First-principles data

* bare Ru(0001), reaction [C2H5O]* + Ru(tmm)(CO)3 → [C2H5O]Ru(tmm)(CO)2* + CO (Ru(tmm)(CO)3 = tricarbonyl(trimethylenemethane)ruthenium) at a full inhibitor layer of ethanol (bound by EtOH → C2H5O* + ½ H2; 5.7 per nm²), 1.57 nm² cell: rev-vdW-DF2//r2SCAN+rVV10 (remark: not checked against measurements; from a constrained structure, not a true saddle) energy of the transition state with respect to the separated reactants 3.59 eV, activation energy from the adsorbed state 3.96 eV
* OH-terminated amorphous SiO2 (4.1 OH nm⁻²), reaction O-H* + MoOCl4 → O-MoOCl3* + HCl at a full inhibitor layer of ethanol (bound by EtOH + OH* → C2H5O* + H2O; 3.4 per nm²), 1.45 nm² cell: HSE06-D3(BJ)//r2SCAN+rVV10 (remark: not checked against measurements; one patch of a glass that a learned potential made; the slab has a lower form) energy of the transition state with respect to the separated reactants 1.27 eV, activation energy from the adsorbed state 2.06 eV, change in transition-state energy due to the inhibitor (inhibited − uninhibited, most favorable site on each) 1.68 eV, ΔE, separated reactants → adsorbed products 0.67 eV, ΔE, separated reactants → separated products 0.23 eV
* OH-terminated amorphous Al2O3 (7.2 OH nm⁻²), reaction [CHO2]* + MoCl5 → Cl* + [CHO2]MoCl4* at a full inhibitor layer of HCOOH (bound by HCOOH + OH* → CHO2* + H2O; 4.5 per nm²), less one molecule per cell,, 1.11 nm² cell: rev-vdW-DF2//r2SCAN+rVV10 (remark: not checked against measurements; one patch of a glass that a learned potential made; the slab has a lower form) energy of the transition state with respect to the separated reactants 0.12 eV, activation energy from the adsorbed state 1.42 eV
* organosilicate glass (SiCOH) with CH2 as a quarter of its bridges (modelled as Si32C16O48H32), reaction Si-O + NH3 → Si-NH2 + H-O of one molecule with one Si-O bond, lowest found in a search over such bonds: PBE0-D3(BJ) on r2SCAN+rVV10 geometries (remark: barely checked against measurements; the glass is a bond-switching model; probably about 0.2 eV too low, to judge by coupled cluster on molecules) saddle-point energy (isolated molecule + pristine glass taken as zero) 1.15 eV
* hydroxylated monoclinic ZrO2(-111), with 4.5 bridging OH per nm², reaction Ru(tmm)(CO)3 → Ru(tmm)(CO)2* + CO (Ru(tmm)(CO)3 = tricarbonyl(trimethylenemethane)ruthenium) at a full inhibitor layer of acetic acid (bound by AcOH + OH* → C2H3O2* + H2O; 4.5 per nm²), 1.33 nm² cell: ωB97M-V//r2SCAN+rVV10 (remark: not checked against measurements; from a constrained structure, not a true saddle) energy of the transition state with respect to the separated reactants 2.54 eV, activation energy from the adsorbed state 3.37 eV, change in transition-state energy due to the inhibitor (inhibited − uninhibited, most favorable site on each) 1.86 eV
* Cu(111) (clean surface), reaction Hf(OtBu)4 → Hf(OtBu)3* + OtBu* (Hf(OtBu)4 = tetrakis(tert-butoxo)hafnium) at a full inhibitor layer of 3-hexyne (bound by hexyne → C6H9* + ½ H2; 2.7 per nm²), less one molecule per cell,, 1.48 nm² cell: r2SCAN+rVV10 (remark: not checked against measurements; the inhibitors move aside, over an unknown barrier) energy of the transition state with respect to the separated reactants 1.33 eV, activation energy from the adsorbed state 2.38 eV, change in transition-state energy due to the inhibitor (inhibited − uninhibited, most favorable site on each) 2.37 eV, ΔE, separated reactants → adsorbed products -0.10 eV
* Mo(110) (clean surface), reaction MoO2Cl2 → MoOCl2* + O* at a full inhibitor layer of hexanethiol (bound by HexSH → C6H13* + S* + ½ H2; 2.6 per nm²), 1.54 nm² cell: rev-vdW-DF2//r2SCAN+rVV10 (remark: not checked against measurements; from a constrained structure, not a true saddle; other bonds change too; the inhibitors move aside, over an unknown barrier) energy of the transition state with respect to the separated reactants -2.23 eV, change in transition-state energy due to the inhibitor (inhibited − uninhibited, most favorable site on each) 2.42 eV
* bare Co(0001), reaction Ru(EtCp)2 → Ru(EtCp)* + EtCp* (Ru(EtCp)2 = bis(ethylcyclopentadienyl)ruthenium) at a full inhibitor layer of bis(dimethylamino)dimethylsilane (bound by SiMe2(NMe2)2 → SiC6H17N2* + ½ H2; 0.7 per nm²), 1.47 nm² cell: rev-vdW-DF2//r2SCAN+rVV10 (remark: not checked against measurements; from a constrained structure, not a true saddle; the inhibitors move aside, over an unknown barrier) energy of the transition state with respect to the separated reactants -0.48 eV, change in transition-state energy due to the inhibitor (inhibited − uninhibited, most favorable site on each) -0.09 eV
* P-doped silica glass (PSG, atomic P/Si = 1/8, Si32P4O74 supercell), reaction P-O + HCl → P-Cl + H-O of one molecule with one P-O bond, at one 1.56 Å bond picked as typical, with the attacked P bonded to 4 O, and the leaving O to 1 P and 1 Si at an angle of 144° to the bond: PBE0-D3(BJ) on r2SCAN+rVV10 geometries (remark: barely checked against measurements; the glass is a bond-switching model; other bonds change too; probably about 0.2 eV too low, to judge by coupled cluster on molecules; the highest of 2 saddles; a higher saddle may lie on the way) saddle-point energy (isolated molecule + pristine glass taken as zero) 2.27 eV, Ea (from the molecule's lowest state next to the bond) 2.72 eV
* TiN(111) covered by a complete O layer continuing the N sublattice, with H on one third of the O atoms, reaction O-H* + MoCl5 → O-MoCl4* + HCl at a full inhibitor layer of trimethoxy(propyl)silane (bound by Si(nPr)(OMe)3 + H* → SiC5H13O2* + CH4O; 1.8 per nm²), less one molecule per cell,, 1.62 nm² cell: optB88-vdW//r2SCAN+rVV10 (remark: not checked against measurements) energy of the transition state with respect to the separated reactants -1.45 eV, change in transition-state energy due to the inhibitor (inhibited − uninhibited, most favorable site on each) -0.41 eV, ΔE, separated reactants → adsorbed products -1.53 eV, ΔE, separated reactants → separated products -0.76 eV
* organosilicate glass (SiCOH) with CH3/Si = 2/3 (Si27C18O45H54 model), reaction Si-CH3 + CH3OH → Si-OCH3 + CH4 of one molecule with one Si-CH3 bond, at one 1.83 Å bond picked as typical, with the attacked Si bonded to 3 O and 1 C, and the leaving C to 3 H and 1 Si at angles of 108°, 111° and 113° to the bond: r2SCAN on r2SCAN+rVV10 geometries (remark: barely checked against measurements; the glass is a bond-switching model; probably about 0.2 eV too low, to judge by coupled cluster on molecules) saddle-point energy (isolated molecule + pristine glass taken as zero) 2.09 eV, Ea (from the molecule's lowest state next to the bond) 1.84 eV
* bare Pt(111), reaction Ru(tmm)(CO)3 → Ru(tmm)(CO)2* + CO* (Ru(tmm)(CO)3 = tricarbonyl(trimethylenemethane)ruthenium) at a full inhibitor layer of butanethiol (bound by BuSH → C4H9S* + ½ H2; 5.4 per nm²), 1.67 nm² cell: rev-vdW-DF2//r2SCAN+rVV10 (remark: not checked against measurements; from a constrained structure, not a true saddle) energy of the transition state with respect to the separated reactants 3.59 eV, activation energy from the adsorbed state 3.93 eV, change in transition-state energy due to the inhibitor (inhibited − uninhibited, most favorable site on each) 6.58 eV
* hydroxylated monoclinic HfO2(-111), with 2.3 terminal OH and 2.3 bridging OH per nm², reaction O-H* + SiH3(NSi2H6) → O-SiH3* + disilazane (first ligand exchange), 1.31 nm² cell: RPBE//r2SCAN+rVV10 (remark: r2SCAN+rVV10 missed its lab check on barriers; other bonds change too) ETS − E(separated reactants) 0.77 eV, activation energy of the reverse reaction starting from the adsorbed products 0.40 eV, effective energy barrier including the desorption step (largest climb from any state to any later state) 0.77 eV
* amorphous Ga2O3, reaction Ga-O + H2O → Ga-OH + H-O of one molecule with one Ga-O bond, at one 1.79 Å bond picked for a low product, with the attacked Ga bonded to 4 O, and the leaving O to 2 Ga at an angle of 103° to the bond: r2SCAN on r2SCAN+rVV10 geometries (remark: barely checked against measurements; a learned potential made the glass; other bonds change too; probably about 0.2 eV too low, to judge by coupled cluster on molecules; the search is unsure in glasses with a metal; the attacked bond doesn't fully break) saddle-point energy (isolated molecule + pristine glass taken as zero) -0.14 eV
* W(110) (clean surface), reaction Hf(NMe2)4 → Hf(NMe2)3* + NMe2* (Hf(NMe2)4 = tetrakis(dimethylamido)hafnium) at a full inhibitor layer of iodoethane (bound by EtI → C2H4* + I* + ½ H2; 2.7 per nm²), less one molecule per cell,, 1.48 nm² cell: r2SCAN+rVV10 (remark: not checked against measurements; from a constrained structure, not a true saddle; the inhibitors move aside, over an unknown barrier; the reference layer relaxed to a lower form) energy of the transition state with respect to the separated reactants -0.23 eV, activation energy from the adsorbed state 0.83 eV, change in transition-state energy due to the inhibitor (inhibited − uninhibited, most favorable site on each) 3.36 eV
* amorphous MoO3 with 4.1 OH per nm² (a model of molybdenum's native oxide), reaction O-H* + Hf(NMe2)4 → O-Hf(NMe2)3* + HNMe2 (Hf(NMe2)4 = tetrakis(dimethylamido)hafnium) at a full inhibitor layer of (dimethylamino)trimethylsilane (bound by SiMe3(NMe2) + H* → SiC3H9* + C2H7N; 2.7 per nm²), less one molecule per cell,, 1.46 nm² cell: optB88-vdW//r2SCAN+rVV10 (remark: not checked against measurements; from a constrained structure, not a true saddle; its electronic state is in doubt; one patch of a glass that a learned potential made; the true top may be higher) energy of the transition state with respect to the separated reactants -1.01 eV, activation energy from the adsorbed state 0.71 eV